Computed values

| crystal | symmetry | system | method | remark | result |
|---|---|---|---|---|---|
| scheelite-type BaWO₄ | - | W-site Ta (TaW) | DFT-HSE06 | further charges may be stable | transition level above valence band (+1/-1) 1.61 eV; transition level below conduction band (+1/-1) 4.71 eV |
| rhombohedral Al₄C₃ | R3̄m | (011̄5) slab, top layer Al, then Al and C, from the bulk band edges | DFT-HSE06 | - | ionization potential 4.10 eV |
| low-pressure Mg₃BN₃ | - | B antisite on the N site (BN), 4e site at (0, 0, 0.08), most favorable growth conditions for the defect | r2SCAN with HSE06 band edges | further charges may be stable | formation energy with Fermi level at valence band top (charge 0) 3.60 eV; formation energy with Fermi level at valence band top (charge -1) 5.18 eV; formation energy with Fermi level at valence band top (charge -2) 7.67 eV |
| K₄GeSe₄ | P4̄3n | Ge-site Al (AlGe), Wyckoff site 6c, atomic coordinates 0.25, 0.5, 0 | r2SCAN+rVV10 with HSE06 band edges | - | transition level above valence band (+1/0) 0.51 eV; transition level below conduction band (+1/0) 2.72 eV; transition level above valence band (0/-1) 0.98 eV; transition level below conduction band (0/-1) 2.25 eV |
| GdSeAt | Pmmn | - | r2SCAN+rVV10 | - | exfoliation energy 13.1 meV/Å²; exfoliation energy 54 meV/atom; layer ionisation energy 6.34 eV |
| NiSiO₃ | C2/c | (100) slab, top layer half a layer of Ni, then 2 O, from the bulk band edges | r2SCAN+U | - | electron affinity 2.06 eV |
| Mo2SeS3 | P3m1 | N on S's site, site 1b at 1/3 2/3 0.88, in the growth that favours it most | r2SCAN+rVV10 with HSE06 band edges | - | formation energy with Fermi level in mid gap 1.24 eV |
| SiAsSe₃ | R3̄ | neutral vacancy on the As sublattice (VAs), As-rich | r2SCAN+rVV10 | - | unrelaxed formation energy 2.48 eV |
| NdPtGa | Pnma | (101) slab, top layer NdPt, then Nd | DFT-r2SCAN | - | tensile surface stress averaged over directions 1.0 N/m |
| Sr₂PtIrO₆ | C2/m | (110) slab, top layer Pt, then O, from the bulk band edges | DFT-r2SCAN | - | electron affinity 4.41 eV |
| K2NiF4-type Ba₂SnO₄ | - | migration of the O vacancy, ion charge: -2, path: the easiest that leads in all three directions | r2SCAN on a learned potential's paths | - | migration barrier in all three directions 2.09 eV |
| Sm₂CoScO₆ | P2₁/c | interstitial H (Hᵢ) | r2SCAN with HSE06 band edges | - | unpaired electrons (charge +1) 0.00; unpaired electrons (charge 0) 1 |
| YP₃O₉ | P2₁/m | (101̄) slab, top layer 2 O, then 2 O (out of P₂O₂), O, 2 P (out of P₂O₂), PO, 2 O and 2 O, from the bulk band edges | DFT-HSE06 | - | ionization potential 11.09 eV |
| hexagonal GaN | - | Ga-site Zn neighboring Ga-site Ca (ZnGa–CaGa) | DFT-HSE06 | the host may rearrange around Ca_Ga–Zn_Ga(+1); shallow levels aren't counted | highest stable charge 1 e |
| c-Zr₃N₄ | - | Zr-site Cr (CrZr) | r2SCAN with HSE06 band edges | - | emission width at 300 K (electron capture at charge 0) 0.43 eV |
| Ba₂LaTaO₆ | C2/m | O-site N (NO), 8j site at (0.04, 0.27, 0.31) | r2SCAN with HSE06 band edges | further charges may be stable | emission width at 300 K (electron capture at charge 0) 0.69 eV |
| SrMgIn₃ | I4̄m2 | neutral vacancy on the Sr sublattice (VSr), Sr-rich | DFT-r2SCAN | - | unrelaxed formation energy 2.67 eV |
| AlB2-type NbB₂ | P6/mmm | (101̄0) slab, top layer half a layer of Nb, then B | DFT-r2SCAN | - | surface energy 2.82 J/m² |
| Hg(OH)F | P2₁2₁2₁ | (001) slab, top layer Hg, then OHF, from the bulk band edges | DFT-r2SCAN | - | electron affinity 4.94 eV |
| K₂Ca₆Si₄O₁₅ | P2/c | K antisite on the Ca site (KCa), at (0, 0.7, 0.25) on a 2e lattice site | r2SCAN with HSE06 band edges | further charges may be stable | emission width at 300 K (electron capture at charge 0) 0.77 eV |
| ordered Hf₀.₅Zr₀.₅O₂ | Pc | O interstitial neighboring an O interstitial (Oᵢ–Oᵢ), ordered alloy | DFT-r2SCAN | - | binding energy (positive if they attract) (O_i(0) + O_i(0) → O_i–O_i(0)) 0.15 eV |
| β-CaB₄O₇ | - | vacancy on the B sublattice (VB), 4b (0.25, 0.82, 0.02) | r2SCAN with HSE06 band edges | further charges may be stable | unpaired electrons (charge +3) 0.00; unpaired electrons (charge +2) 1; unpaired electrons (charge +1) 0.00; unpaired electrons (charge -1) 0.00; unpaired electrons (charge -2) 1; unpaired electrons (charge -3) 0.00 |
| ordered CdTe₀.₅Se₀.₅ | P4̄m2 | (100) slab, top layer half a layer of CdTe, then CdSe | r2SCAN+rVV10 | - | tensile surface stress averaged over directions 0.2 N/m |
| Zr6CoIn2 | P-62m | neutral Zr vacancy, site 3f at 0.39 0 0, Zr-rich | DFT-r2SCAN | - | formation energy 2.39 eV |